Calculated properties

Within rev-vdW-DF2, the SiH3CH3* → CH3* + SiH3* step on Si-terminated tetragonal-phase MoSi2(112) at an Cl pre-coverage of 8.1 nm⁻² (surface cell area 1.24 nm²) (remark: the layer has a lower arrangement that the search missed; the surface itself rearranges; the layer rearranges into a higher form than its reference, and a lower one may exist; may include a further rebuilding of the surface) is found to have a C–Si distance in the transition state, breaking bond of 2.30 Å, a ν_imag of the transition state (magnitude, slab frozen) of 208 cm^-1, a q_Bader(ads) at the TS of -0.04 e and a ΔE_ZPE‡ for the forward reaction of -0.02 eV.

the elementary step SiH3CH3* → CH3* + SiH3* over the Si termination of Mo3Si(110) in the presence of preadsorbed iodine (5.9 atoms/nm²) (surface cell area 1.35 nm²) was studied in rev-vdW-DF2 (remark: the layer rearranges into a higher form than its reference, and a lower one may exist), where its C–Si distance in the transition state, breaking bond equals 2.30 Å, its ν_imag of the transition state (magnitude, slab frozen) equals 134 cm^-1, its q_Bader(ads) at the TS equals -0.65 e and its ΔE_ZPE‡ for the forward reaction equals -0.04 eV.

*SiFCH3 decomposition to *CH3 + *SiF over the Si-terminated (021) facet of ZrSi2 (lattice constants c < a < b) was studied in rev-vdW-DF2, where its C–Si distance in the transition state, breaking bond equals 2.21 Å, its ν_imag of the transition state (magnitude, slab frozen) equals 197 cm^-1, its q_Bader(ads) at the TS equals -0.50 e and its ΔE_ZPE‡ for the forward reaction equals -0.03 eV.